Calculated properties

CoRhMo2 (No. 47), +1.2% strain applied along the [001] axis | r2SCAN | volume 13.7 Å³/atom
Sc3AlN4 (C2/m), +0.75% biaxial strain in the (001) plane | WC | calculated direct gap Eg,dir 1.230 eV
FeCeGe3 (No. 107), at 7.5 GPa | r2SCAN+rVV10 (remark: doubtful: the average over energy may be far from the value at the Fermi level itself, and can even change the other way) | electronic DOS in a window of about ±0.2 eV centered on the Fermi energy 0.735 states/eV per atom
4H-Ge (P63/mmc), +3.6% biaxial strain in the (11-20) plane | r2SCAN | E_strain 28.35 meV atom⁻¹ | mean biaxial stress (tension positive) 5.246 GPa
CsRbK2Cd4As4 (C2/m), +2.4% uniaxial strain along [001] | r2SCAN (remark: without LO-TO splitting) | maximum zone-center phonon frequency (no LO-TO splitting) 195 cm⁻¹
Sn2CdSe2Te (No. 156), under biaxial strain of -1.5% in the (0001) plane | PBEsol | volume 26.2 Å³/atom
Si3C2 (No. 8), under biaxial strain of +0.8% in the (001) plane | MEAM (force field) (remark: doubtful: it relaxed to a cell whose proportions differ from the given one's by over 8%; without LO-TO splitting) | maximum zone-center phonon frequency (no LO-TO splitting) 1244 cm⁻¹
β-Ga2O3 (C2/m), at 5 GPa | PET-OMat-S (machine-learned potential) | average lattice thermal conductivity at 300 K 16.51 W m-1 K-1 | lattice thermal conductivity (κxx + κyy + κzz)/3 at 300 K with one isotope per element 16.69 W m-1 K-1; vs experiment: Ga2O3 (β, C2/m) at ambient pressure: thermal conductivity 21 W/(m K)
AlGa2InSb4 (No. 12) | MACE-MPA-0 (machine-learned potential) | formation energy per atom 0.05 eV atom⁻¹
BiLi9Sb2 (No. 71) | r2SCAN (remark: doubtful: it includes the strain energy of another functional's geometry) | mixing energy relative to Li3Sb and Li3Bi in the Fm-3m structure 1.232 meV atom⁻¹
Sn4SiGe5 (No. 160) | GFN1-xTB (tight binding) | elastic stiffness c44 18.62 GPa | Hill-averaged Poisson ratio 0.343 | Vickers hardness predicted by an empirical model 2.996 GPa | longitudinal acoustic velocity (polycrystalline average) 3.995 km s⁻¹ | polycrystalline transverse sound velocity 1.952 km s⁻¹ | ΘD (elastic) 215.9 K
B2 AlRh (No. 221), -1% strain applied along the [110] axis | PET-OMat-S (machine-learned potential) (remark: without LO-TO splitting) | maximum zone-center phonon frequency (no LO-TO splitting) 283 cm⁻¹
ScInCu2O4 (No. 12) | r2SCAN | ΘD (elastic) 389.1 K
L12 Fe3Ga (Pm-3m), +2% biaxial strain in the (001) plane, other dimensions held | PBEsol | total magnetic moment per atom 1.74 μ_B/atom
Zr3ON (R32) | PBEsol | elastic stiffness c33 341.7 GPa | elastic stiffness c44 112.4 GPa | Hill-averaged Poisson ratio 0.259 | longitudinal acoustic velocity (polycrystalline average) 7.038 km s⁻¹ | polycrystalline transverse sound velocity 4.012 km s⁻¹ | ΘD (elastic) 550.1 K
BiIn (No. 186) | PET-OMat-S (machine-learned potential) | formation energy per atom 0.03 eV atom⁻¹
Ag2ScSi2 (No. 139) | r2SCAN | bulk elastic modulus 110 GPa
ZnBaO2 (No. 63) | r2SCAN | formation energy per atom -2.26 eV atom⁻¹
Hg2Mg2TeSe3 (No. 8) | SevenNet-0 (machine-learned potential) | formation energy per atom -0.65 eV atom⁻¹
MoRh6Ga (P4/mmm) | SevenNet-l3i5 (machine-learned potential) | elastic stiffness c44 111.9 GPa | Hill-averaged Poisson ratio 0.348 | longitudinal acoustic velocity (polycrystalline average) 5.631 km s⁻¹ | polycrystalline transverse sound velocity 2.718 km s⁻¹ | ΘD (elastic) 374.7 K
Ga3InFe2Mn2 (No. 69) | PBEsol (remark: not the ground state) | bulk elastic modulus 141 GPa
Al3Pd2Co (No. 164) | LDA | volume 12.9 Å³/atom
Zr2NbC (No. 63), under biaxial strain of +2% in the (010) plane | r2SCAN | volume 17.2 Å³/atom
Mo2ReS5Te (No. 8) | revTPSS (remark: doubtful: it includes the strain energy of another functional's geometry) | formation energy per atom -0.59 eV atom⁻¹